antipolar orthorhombic (Pbca) Hf0.5Zr0.5O2 with Ce on 12.5% of the cation sites, clamped to the polar phase's (001) plane at +2% biaxial strain, in its own lowest orientation, one quasi-random Hf14Zr14Ce4O64 cell / r2SCAN+rVV10 / effective coordination number of Ce: 6.8 / mean bond length of Ce: 2.282 Å / effective coordination number of Hf: 6.8 / mean bond length of Hf: 2.154 Å / effective coordination number of Zr: 6.8 / mean bond length of Zr: 2.166 Å
antipolar Pbca phase of ZrO2 with 12.5% Ce substitution on the cation sublattice, clamped to the polar phase's (111) plane at 0% biaxial strain, in its own lowest orientation, one quasi-random Zr28Ce4O64 cell / r2SCAN+rVV10 / effective coordination number of Ce: 6.8 / mean bond length of Ce: 2.272 Å / effective coordination number of Zr: 6.8 / mean bond length of Zr: 2.157 Å / effective coordination number of O: 3.4 / mean bond length of O: 2.166 Å